Simulation summary

At the r²SCAN+rVV10 level, Bi$_{2}$ZnZr in P2/m shows a density of 9.97 g/cm³, an energy above competing phases of 48 meV/atom, a cohesive energy of 3.45 eV/atom and a states at Fermi level of 0.24 per eV per atom.
According to r²SCAN+rVV10, Ga$_{2}$GeSb in Cm has a density of 5.50 g/cm³, an energy above competing phases of 69 meV/atom, a cohesive energy of 3.26 eV/atom and a states at Fermi level of 0.20 per eV per atom.
At the r²SCAN level, HfCuF$_{2}$ in P4/mmm shows an energy of formation of -2.20 eV per atom.
At the r²SCAN level, LiZn3Ti2V2N8 in P-4 (remark: the magnetic order is undecided) shows a net moment of 0.04 μB per atom.
According to r²SCAN, ZrZn$_{2}$O$_{4}$ in Pmn2$_{1}$ has a net moment of 0.00 μB per atom.
According to r²SCAN+rVV10, VScMgS$_{4}$ in Cm has a largest atomic moment of 1.72 μB and a magnetisation of 0.17 T.
At the r²SCAN+U level, MoAlO$_{3}$ in P6$_{3}$/mmc shows a largest atomic moment of 1.79 μB, a magnetisation of 0.00 T and a lead of parallel spins over the best other order of -81 meV per magnetic atom.
At the r²SCAN+rVV10 level, Ni$_{3}$GeS$_{5}$ in P6$_{3}$mc shows a volume of 16.7 Å³ per atom.
At the r²SCAN+U level, Fe$_{2}$Ni$_{3}$Mg$_{6}$O$_{12}$ in C2/m shows a bulk modulus of 182 GPa.
According to r²SCAN, TiMnCaN$_{3}$ in Pmmn has a volume of 11.7 Å³ per atom.
At the HSE level, VSCl in P2$_{1}$/m shows a calculated least direct gap of 1.50 eV.
At the r²SCAN level, ordered Ba$_{0.5}$Ca$_{0.5}$Be$_{2}$P$_{2}$ in Cmmm shows a shear modulus of 41 GPa and a Young's modulus of 104 GPa.